First-principles data

| compound | symmetry | functional | result | observed |
|---|---|---|---|---|
| VTcCl₅F | P1, #1 | r²SCAN+U | largest atomic moment 2.12 μB; magnetisation 0.00 T; lead of parallel spins over the best other order -45.2 meV per magnetic atom | - |
| Mg₂MnPBr₃ | P3̄m1, #164 | r²SCAN+rVV10 | largest atomic moment 3.48 μB; lead of parallel spins over the best other order -356 meV per magnetic atom | - |
| NiVO3 | Cmcm | r²SCAN+U | largest atomic moment 1.65 μB; magnetisation 0.00 T; lead of parallel spins over the best other order -6 meV per magnetic atom | - |
| rhombohedral iron trifluoride | - | HSE06 | largest atomic moment 4.12 μB; magnetisation 0.00 T; lead of parallel spins over the best other order -142 meV per magnetic atom | ordered moment = 4.45 μB (rhombohedral, for Fe, neutron diffraction), saturation magnetisation = 0.004 T (300 K) |
| Cr₃ReB₂ | Pmc2₁, #26 | r2SCAN | largest atomic moment 0.85 μB; magnetisation 0.00 T; size of the spin polarisation at Fermi level 0.0 %; lead of parallel spins over the best other order -2 meV per magnetic atom | - |
| VRh | Cmmm, #65 | r2SCAN | largest atomic moment 0.52 μB; magnetisation 0.00 T; size of the spin polarisation at Fermi level 0.0 %; lead of parallel spins over the best other order -4 meV per magnetic atom | - |
| LiY₄RhSi₄ | P2₁/m, #11 | r2SCAN | largest atomic moment 0.15 μB; magnetisation 0.04 T; size of the spin polarisation at Fermi level 4 %; lead of parallel spins over the best other order 66 meV per magnetic atom | - |
| HgFe2TaO6 | P-1 | r²SCAN+U | largest atomic moment 3.89 μB; magnetisation 0.00 T; lead of parallel spins over the best other order -103 meV per magnetic atom | - |